Simulation summary

[revPBE] Rb4BrF3 (space group Pm-3m): frequency of the highest optical mode at Γ in the computed cell = 177.3 cm⁻¹